DFT results

When a surface F atom (bonded to 2 Zn, and to Mo of the adsorbate; 0.1 Å below the adsorbate-free surface's top heavy atom) beside reacted MoO2Cl2 (split into ClMoO2 (on F, O and Zn) and Cl (on Zn)) on fluorinated wurtzite ZnO(10-10), with 11.9 F per nm² (adsorbed at a surface density of 0.75 × 10¹⁴ per cm²) is calculated with r2SCAN+rVV10 (remark: the surface is metastable, as it has a lower form; other products may be lower), the shortest bond length F-Zn is 2.05 Å, the longest bond length F-Zn is 2.16 Å and the bond length F-Mo (to the adsorbate) is 2.25 Å.